Simulation summary

[rev-vdW-DF2] Ni(CH2CHCH2)Cp adsorbed on Ni/Si-terminated NiSi(111) precovered with 13.0 Si per nm², A = 1.16 nm²: shortest bond from adsorbate C to surface Si = 1.96 Å, longest Ni-C bond length within the adsorbate = 2.03 Å, longest C-C bond length within the adsorbate = 1.59 Å